compound, symmetry, case, method, remark, result
α-quartz SiO2, P3221, "Zr on Si's site next to a vacancy of O, charge +1, spin 1/2, about C1 symmetry, nucleus: O with 1 Si at 1.63 Å and 1 Zr at 1.89 Å, 4.57 Å from the atom with the most spin", DD-PBE0 on HSE06 geometries, this charge is never the stable one, isotropic hyperfine parameter a for ¹⁷O -1.22 MHz; ¹⁷O dipolar hyperfine coupling T (A∥ = a_iso + 2T) -1.91 MHz; electric quadrupole interaction constant eQV_zz/h of O-17 -2.85 MHz; integrated spin magnetization in the atom's Voronoi volume 0.010 electrons
monoclinic zirconia, "P2₁/c, no. 14", "carbon dopant on an oxygen site, charge +1, spin 1/2, on the O site with 3 Zr at a mean 2.09 Å, about C1 symmetry, nucleus: O with 3 Zr at 2.05 to 2.13 Å, 2.72 Å from the atom with the most spin", DD-PBE0 on HSE06 geometries, this charge is never the stable one, isotropic hyperfine parameter a for ¹⁷O -12.2 MHz; ¹⁷O dipolar hyperfine coupling T (A∥ = a_iso + 2T) -6.38 MHz; electric quadrupole interaction constant eQV_zz/h of O-17 0.73 MHz; integrated spin magnetization in the atom's Voronoi volume 0.042 electrons
zincite (zinc oxide), -, "oxygen–zinc divacancy, charge +2, spin 1, about Cs symmetry, nucleus: O with 3 Zn at 2.00 to 2.01 Å, with the most spin, mean of 2 alike", r2SCAN on HSE06 geometries, in a test radical the isotropic part was over 25% off the all-electron value, isotropic hyperfine parameter a for ¹⁷O -34.6 MHz; ¹⁷O dipolar hyperfine coupling T (A∥ = a_iso + 2T) -41.4 MHz
InGaZnO4, P2/m, "F on O's site next to interstitial F, Ga and Zn ordered in rows, charge +2, spin 1, on the O site with 2 Ga and 2 Zn at a mean 1.99 Å, about C1 symmetry, nucleus: O with 1 Ga at 1.90 Å and 2 Zn at 2.00 Å, 6.61 Å from the atom with the most spin", HSE06, the defect's images may have set the spin's place, isotropic hyperfine parameter a for ¹⁷O -34.0 MHz; ¹⁷O dipolar hyperfine coupling T (A∥ = a_iso + 2T) -36.5 MHz; electric quadrupole interaction constant eQV_zz/h of O-17 -6.42 MHz; quadrupolar asymmetry parameter ηQ 0.59; integrated spin magnetization in the atom's Voronoi volume 0.448 electrons; local s-channel spin population (PAW-sphere projection) 0.012 electrons